Calculated properties

tetragonal Bi2RuGaO6 (P4/mmm), P = 8 GPa by vdW-DF-C09 → net magnetic moment μ 0.1 Bohr magnetons per atom
orthorhombic Mn2Fe3Pt4Ni3 (Amm2), ε_[001] = +3%, uniaxial by PBE → net magnetic moment μ 1.6 Bohr magnetons per atom